Simulation summary

Calculations on a (010)-oriented surface of AgInSTe (Cc) (4.3 Å slab) with MS1 yield an electron affinity of 3.71 eV. Calculations on the (110) surface of Ca4AuSnN2 (Amm2) (7.1 Å film) with r²SCAN yield a density of states within about 0.2 eV of the Fermi level of 0.441 states/eV per atom. With HSE06+D3, we obtain for ordered Zr₀.₇₅Ti₀.₂₅Se₃ (Cm) an energy of mixing from ZrSe3 and TiSe3 in the P21/m structure of 7.770 meV/atom. With r²SCAN+rVV10, we obtain for a neutral Al-on-Cu antisite (next to 4 Al, 2 Cu and 2 V) in VCu5Al2 (Pmmm) (32-atom cell, from the pure elements) (remark: doubtful: it includes the strain energy of another functional's geometry) a formation energy of 0.19 eV. With vdW-DF-cx, we obtain for a (010)-oriented surface of InAuNiSn (C2/m) (6.2 Å slab) a density of states within about 0.2 eV of the Fermi level of 0.541 states/eV per atom. With OFR2, we obtain for Rb₂NaAs (P6₃/mmc) (remark: doubtful: the gap is so narrow that the bands may be inverted) a hole mass (harmonic mean over directions) of 0.954 m_e. With HSE, we obtain for Al₂Ga₃N₃As₂ (C2) an energy of mixing from Al5N3As2 and Ga5N3As2 in the C2 structure of -36.45 meV/atom. Calculations on a silver-for-scandium substitution (Ag_Sc) in Sc₄C₃ (I-43d) (on 1 of 16 sublattice sites) with GGA-PBEsol yield a substitution energy of 3.72 eV. With DFT-LDA, we obtain for the neutral manganese vacancy (V_Mn) in Cu₂MnSiS₄ (I-42m) (32-atom supercell, elemental reference states) (remark: doubtful: it includes the strain energy of another functional's geometry) a formation energy of 1.40 eV. Calculations on a (11-20)-oriented surface of KNaTeBr₆ (P312) (7.3 Å slab) with EV93 yield an electron affinity of 3.97 eV. With HSE, we obtain for a (10-10)-oriented surface of Al₃As₂Sb (P6₃mc) (3.6 Å slab) a mean distance to the nearest neighbour of 2.430 Å, a distance between the film's outermost nuclei of 2.413 Å and a shortest distance between two atoms of 2.391 Å. With HSE, we obtain for Pb substituting for Cd in zinc-blende CdTe (F-43m) (1 in 16) a calculated widest gap near the Fermi level of 1.370 eV and a calculated gap between filled and empty levels of 1.370 eV. As measured, undoped CdTe (F-43m) has a band gap of 1.45 eV (bulk). With HSE, we obtain for an antimony-for-silicon substitution (Sb_Si) (site 2 of 2) in Ti₂Si₂MoC₅ (R3m) (on 1 of 8 sublattice sites) (remark: doubtful: it includes the strain energy of another functional's geometry) a substitution energy of 2.35 eV. Calculations on As substituting for O (3-fold site) in M-YTaO4 (C2/c) (1 in 16) with rev-vdW-DF2 yield a net spin moment of the cell of 1 μB. Calculations on the neutral copper interstitial (Cuᵢ) in In₆GaP₇ (Imm2) (periodic cell with 28 atoms) with r²SCAN yield a largest shift of a host atom of 0.156 Å. Calculations on a hydrogen-for-oxygen substitution (H_O) in Ca₃SiO (Imma) (on 1 of 6 sublattice sites) with HSE (remark: doubtful: it includes the strain energy of another functional's geometry) yield a substitution energy of 6.44 eV.